Within DFT-PBEsol, MgAlGaO4 [Imma] is found to have a lowest optical phonon at the zone centre (negative if imaginary) of 151.9 cm⁻¹, a mean electronic relative permittivity of 3.384 and a long-wavelength refractive index (mean over directions) of 1.840. In the lab, ZnS (P63mc) shows a band gap of 3.91 eV (2H, 2 K, gap at Gamma). Within PW91+U, wurtzite ZnS [P6_3mc] (started as wurtzite) is found to have a calculated smallest direct gap of 2.675 eV. Within PBE+D3(BJ), PtSeTe [P3m1] (at 2 GPa) is found to have a volume of 21.1 Å³ per atom. rutile NbO2 (at 3 GPa) was studied in optB88-vdW, where its density of states within about 0.2 eV of the Fermi level equals 0.474 states/eV per atom. the scandium aluminum nitride Sc5AlN6 [P31m] was studied in AM05, where its hole mass (harmonic mean over directions) equals 0.373 m_e. In the lab, unstrained Ta2O5 (orthorhombic) shows a band gap of 4.1 eV. Ta2O5 [Cm] (+2.25% shear strain between [001] and [010]) was studied in HSE06@PBE, where its calculated band gap equals 5.05 eV. Within DFT (LDA), InBSb2 [R3m] is found to have a formation energy of 0.45 eV per atom. Na2TaNbO6 [P4/mmm] was studied in MACE-MPA-0 (machine-learned potential), where its bulk modulus equals 183 GPa. Within DFT-PBE, SnSiO4 [Cmmm] is found to have a hole mass (harmonic mean over directions) of 1.469 m_e. Within DFT-PBEsol, a sheet of Sn3GeS8 is found to have a mean electron effective mass of 0.38 electron masses. Cu2InAlTe4 [I-4] (-1.2% uniaxial strain along [110]) was studied in DFT-PBEsol, where its hole mass (harmonic mean over directions) equals 0.142 m_e, its energy relative to the unstrained cell equals 0.856 meV/atom and its uniaxial stress, positive in tension equals -0.777 GPa. Cs2Zn2Cl3Br3 [P-6m2] (-1.2% biaxial strain in the (10-10) plane) was studied in PBEsol+D3(BJ), where its energy relative to the unstrained cell equals 1.409 meV/atom and its mean in-plane stress, positive in tension equals -0.692 GPa. the hafnium zirconium oxide HfZrO4 [Pmmn] (at 4.5 GPa) was studied in DFT-PBEsol, where its lattice constant a equals 3.549 Å, its lattice constant b equals 3.549 Å, its lattice constant c equals 10.20 Å, its density equals 8.627 g/cm³, its mean distance to the nearest neighbour equals 2.066 Å and its shortest distance from Hf to its first shell of neighbours equals 2.060 Å. the lithium vanadium niobium oxide LiVNbO4 [P4_322] was studied in PET-OMat-S (machine-learned potential) (remark: not the ground state), where its volume equals 11.9 Å³ per atom. A 2D form of manganese chloride MnCl2 was studied in revPBE (remark: not the ground state), where its net magnetic moment equals 1.67 μB per atom. Within SevenNet-l3i5 (machine-learned potential), TaTi2MoCN3 [P3m1] is found to have a lowest optical phonon at the zone centre (negative if imaginary) of 57.66 cm⁻¹.